Crystal & Space group & System & Functional & Remark & Result \\
\hline
Zn2SiGeN4 & P21 & - & GGA-PBE & - & orientationally averaged electronic relative permittivity ε$_{r}$,∞ 5.394; zero-frequency electronic refractive index (directional average) 2.323 \\
In$_{3}$SbBi$_{2}$ & Pmm2, No. 25 & - & GGA-PBEsol & - & lattice constant a 4.807 angstrom; lattice parameter b 14.71 angstrom; c lattice constant 4.876 angstrom \\
Cs$_{4}$SnTeS$_{3}$ & R3m, No. 160 & - & GGA-PBE & doubtful: it includes the strain energy of another functional's geometry & enthalpy of formation -0.89 eV atom⁻¹ \\
Sn$_{3}$PbSe$_{4}$ & Pm-3m, No. 221 & - & r²SCAN & - & highest zone-center phonon frequency of the computed cell 97.58 cm⁻¹; alloy formation enthalpy from the Fm-3m parent compounds PbSe and SnSe 6.205 meV per atom \\
MoW2Sn6 & C222 & - & LDA & - & volume per atom 18.7 Å3/atom \\
Mo$_{2}$SSe$_{3}$ & P3m1, No. 156 & I$_{\mathrm{S}}$ defect (site 2 of 2), 1 of 6 replaced & r2SCAN+rVV10 & - & calculated widest band gap in the vicinity of the Fermi level 0.541 eV; calculated HOMO-LUMO gap 0.000 eV \\
HfSn$_{3}$Se$_{8}$ & P-3m1, No. 164 & two-dimensional (2D) nanosheet, 1 layer thick & HSE06@PBE & - & calculated smallest valence-to-conduction band gap at the same k-point 0.903 eV \\
TiNb$_{2}$Al$_{9}$ & C2/m, No. 12 & - & r²SCAN & - & average DOS within approximately ±0.4 eV of the Fermi level 0.252 states/eV per atom \\
tetragonal cesium bifluoride (1 0 0) surface & - & 9.2 Å thick & LDA & - & E$_{vac}$ − E$_{VBM}$ 7.52 eV \\
Si$_{2}$CGe & P3m1, No. 156 & - & GGA-PBE & doubtful: it includes the strain energy of another functional's geometry & enthalpy of formation 0.38 eV atom⁻¹ \\
EuCoPdAl$_{9}$ & P-6m2, No. 187 & neutral V$_{\mathrm{Al}}$ defect (2-fold site), 24-site supercell, all Δμ = 0 relative to the elemental phases & GGA-PBEsol & - & E$_{f}$ 1.28 eV \\
SrZrAg$_{2}$Ga$_{2}$ (1 0 0) surface & Imm2, No. 44 & 6.4 Å thick & GGA-PBE & - & average nearest-neighbor distance 2.750 angstrom; film thickness measured between the outermost atomic centers 5.402 angstrom; smallest interatomic separation 2.582 angstrom \\